the reaction Rh(C2H4)2(acac)* → Rh(CH3C(O)CHC(CH2)O)(C2H4)2* + H* on Rh(211) precovered with 7.9 O per nm² (1.78 nm² cell, acac: acetylacetonate) was studied in optB88-vdW//rev-vdW-DF2 (remark: the same calculation in rev-vdW-DF2 missed its lab check on clean surfaces' barriers; the surface itself rearranges; any barrier to entering the layer is left out), where its TS energy vs. gas-phase reactant equals -0.31 eV. the surface reaction CH₃CH(CH₃)OH_ads → CH₃CH(CH₃)O_ads + H_ads on Ru(0001) with 4.9 × 10¹⁴ cm⁻² of preadsorbed C₂H₅ (supercell area of 1.02 nm²) was studied in RPBE//rev-vdW-DF2 (remark: the layer has a lower arrangement that the search missed; the search may have missed a lower arrangement of the layer; any barrier to entering the layer is left out), where its TS energy vs. gas-phase reactant equals 1.52 eV. Within r2SCAN+rVV10//rev-vdW-DF2, CH₃CH₂OH* dissociation to CH₂CH₂OH* and H* on the Mo(110) surface at a Cp precoverage of 2.3 nm⁻² (supercell area of 1.75 nm²) (remark: the same calculation in rev-vdW-DF2 missed its lab check on clean surfaces' barriers; any barrier to entering the layer is left out) is found to have a TS energy vs. gas-phase reactant of -0.04 eV. Within r2SCAN+rVV10//rev-vdW-DF2, the reaction HCOOH* → HCOO* + H* on Ir(111) precovered with 7.8 CO per nm² (1.03 nm² cell) (remark: the same calculation in rev-vdW-DF2 missed its lab check on clean surfaces' barriers; the layer rearranges into a higher form than its reference, and a lower one may exist; any barrier to entering the layer is left out) is found to have a TS energy vs. gas-phase reactant of -0.31 eV. Cl loss from SiH₃Cl* to give SiH₃* and Cl* on the Si-terminated (112) facet of tetragonal-phase MoSi₂ already covered by 8.1 Cl adatoms per nm² (supercell area of 1.24 nm²) was studied in r2SCAN+rVV10//rev-vdW-DF2 (remark: the same calculation in rev-vdW-DF2 missed its lab check on clean surfaces' barriers; the layer has a lower arrangement that the search missed; the surface itself rearranges; may include a further rebuilding of the surface), where its TS energy vs. gas-phase reactant equals 2.27 eV and its transition-state energy relative to that on the clean surface, both referenced to the gas phase equals 2.21 eV. the reaction Cu(P(CH3)3)(acac)* → Cu(acac)* + P(CH3)3* on Al-terminated θ-CuAl2(001) precovered with 5.5 CH3 per nm² (1.83 nm² cell, acac: acetylacetonate) was studied in r2SCAN+rVV10//rev-vdW-DF2 (remark: the same calculation in rev-vdW-DF2 missed its lab check on clean surfaces' barriers; the saddle has no imaginary mode on a rigid slab; the surface itself rearranges; the layer rearranges into a higher form than its reference, and a lower one may exist; further bonds break past the saddle), where its TS energy vs. gas-phase reactant equals -1.90 eV. Within rev-vdW-DF2, the reaction SiF2I2* → SiFI2* + F* on Si/Ti-terminated C54-TiSi2(131) (axes a < b < c) (remark: this method missed its lab check; it probably has a faster way to split; only an estimate, as no saddle converged; a reactant or product has no intact minimum) is found to have a TS energy vs. gas-phase reactant of -1.37 eV. the reaction Ni(CH2CHCH2)(Cp)* → Ni(Cp)* + CH2CHCH2* on Ni/Si-terminated NiSi(111) precovered with 3.5 CH3 per nm² (supercell area of 1.16 nm²) was studied in RPBE//rev-vdW-DF2 (remark: the layer rearranges into a higher form than its reference, and a lower one may exist; DFT didn't follow the whole path), where its TS energy vs. gas-phase reactant equals 1.12 eV. Within rev-vdW-DF2, bond scission in Al(C₂H₅)₃* to give Al(C₂H₅)₂* and C₂H₅* on Al-terminated RuAl(100) with a pre-existing Cl adlayer of 5.6 atoms per nm² (supercell area of 1.07 nm²) (remark: this method missed its lab check on clean surfaces' barriers; the search may have missed a lower arrangement of the layer; any barrier to entering the layer is left out) is found to have a TS energy vs. gas-phase reactant of -1.46 eV.